First-principles data

Compound; System; Functional; Remark; Result
reaction AlCl3* → AlCl2* + Cl* on Al-terminated RuAl(100) precovered with 2.5 Me-amd per nm²; 1.61 nm² cell, Me-amd: N,N'-dimethylacetamidinate; rev-vdW-DF2; "the barrier may be too high, as the path starts above the reactants' lowest state; the saddle has no imaginary mode on a rigid slab"; "Al-Cl distance in the transition state (breaking bond) 3.19 Å; net Bader charge on the adsorbate in the transition state -0.54 e; zero-point correction to the forward barrier -0.01 eV"
TiBr₄(a) → TiBr₃(a) + Br(a) on Al-terminated Al₃Ti(110) predosed to a coverage of 17.1 H atoms/nm²; cell cross-section 1.4 nm^2; harmonic transition-state theory on optB88-vdW//rev-vdW-DF2; "the same calculation in rev-vdW-DF2 missed its lab check on clean surfaces' barriers; the layer rearranges into a higher form than its reference, and a lower one may exist; the search may have missed a lower arrangement of the layer; any barrier to entering the layer is left out; may be too fast, as any rise to the separated fragments isn't counted"; log10 of the reaction probability per collision from the gas (300 °C, if the layer doesn't block it) 0.0
substitutional C on the Si site near the interface of SiO₂ on the polar faces of 4H-SiC, model 3; Si-terminated (0001) 4H-SiC/SiO₂ interface 1, site 3.2 Å from it on the 4H-SiC side, bonded to 4 C; HSE06; one site in one model; "net spin moment (charge state +1) 1 μB; length of the C atom's shortest bond, to C (charge state +1) 1.515 Å; intrinsic atomic orbital (IAO) charge of the C atom (charge state +1) 0.21 e; largest Hirshfeld spin of one atom, on C (charge state +1) 0.61 μB"
H-transfer step from adsorbed CH₃CH(CH₃)OH to the Pt(111) surface, CH₃CH(CH₃)OH* → CH₃C(CH₃)OH* + H*; -; r²SCAN+rVV10//rev-vdW-DF2; not checked against measurements; reaction energy (each species adsorbed separately) -0.39 eV